| compound | space group | method | formation energy [eV/atom] |
|---|---|---|---|
| tetragonal AuBr₈Tl₅ | No. 82 | r2SCAN+rVV10 | -0.71 |
| trigonal CoF₆MgNi | No. 163 | r2SCAN+U | -2.80 |
| tetragonal NbNi₈ | No. 139 | DFT-r2SCAN | -0.10 |
| monoclinic Ag₃Mg₂O₁₆P₅ | No. 13 | DFT-r2SCAN | -2.17 |
| triclinic H₂O₁₄P₄RaSi | No. 2 | DFT-r2SCAN | -2.41 |
| hexagonal Ga₃Ni₂Pt₃ | No. 193 | DFT-r2SCAN | -0.45 |
| orthorhombic SeTe | No. 19 | r2SCAN+rVV10 | 0.07 |
| monoclinic Cd₂Cs₂Po₂S | No. 12 | r2SCAN+rVV10 | -0.90 |
| monoclinic Br₆FeHf | No. 15 | r2SCAN+U+rVV10 | -1.30 |
| triclinic C₁₆H₁₁N₅O₇ | No. 2 | r2SCAN+rVV10 | -0.10 |
| monoclinic K₃NaTe₆U₂ | No. 12 | r2SCAN+rVV10 | -1.21 |
| cubic Br₁₂Cs₄Ge₃Mn | No. 229 | r2SCAN+U+rVV10 | -1.32 |
| monoclinic Ba₄O₁₂V₃Zr | No. 5 | r2SCAN+U | -3.09 |
| monoclinic BrF₂HgNa | No. 11 | r2SCAN+rVV10 | -1.81 |
| BaHgSnSe4 | Ama2 | r2SCAN+rVV10 | -0.99 |
| trigonal F₆HgMg₂ | No. 162 | DFT-r2SCAN | -3.06 |
| tetragonal CoTe₄Y₅ | No. 87 | r2SCAN+rVV10 | -1.28 |
| trigonal CrITe | No. 156 | r2SCAN+rVV10 | -0.54 |
| orthorhombic HfIr₆Sc₅ | No. 71 | DFT-r2SCAN | -1.10 |
| tetragonal In₅RhY | No. 123 | DFT-r2SCAN | -0.54 |
| monoclinic Pd₃Sr₆Zn | No. 11 | DFT-r2SCAN | -0.39 |
| triclinic CuH₄NSe₄W | No. 1 | r2SCAN+rVV10 | -0.38 |
| W2(HPO4)3(PO4) | P1 | r2SCAN+U | -2.10 |
| monoclinic S₄TaZr | No. 10 | r2SCAN+rVV10 | -1.46 |
| monoclinic C₈H₈Br₂O₆ | No. 14 | r2SCAN+rVV10 | -0.58 |
| monoclinic ClF₅O₂Rh | No. 14 | r2SCAN+rVV10 | -1.09 |
| hexagonal CaFe₃Si₂ | No. 194 | DFT-r2SCAN | -0.33 |
| Sc3VO6 | R-3 | r2SCAN+U | -3.59 |
| tetragonal Cu₄MnTe₄ | No. 121 | DFT-r2SCAN | -0.18 |
| monoclinic HI₃Sc₂ | No. 12 | r2SCAN+rVV10 | -1.14 |
| orthorhombic AlBi₃Ca₃ | No. 64 | r2SCAN+rVV10 | -0.81 |
| tetragonal Rh₄RuTa₅ | No. 123 | DFT-r2SCAN | -0.45 |